Computed values

When the (0001) facet of hexagonal Al2ZnRh (space group P6_3mc) (sites: 2) is calculated with RPA, on RPBE's structures, the RPA adsorption energy of CO is -0.25 eV.
When monoclinic V5O9 (space group C2/m) is calculated with r2SCAN meta-GGA, the magnetic moment per atom is 0.5 μB per atom.
When hexagonal Ac2TeS2 (space group P6_3/mmc) is calculated with r2SCAN+rVV10, the compression modulus is 55 GPa.
We ran HSE06 hybrid DFT on rhombohedral WZn3O6 (space group R3) and found that its calculated smallest direct band-gap energy Eg,dir is 4.15 eV and its calculated SOC-corrected band gap is 4.04 eV.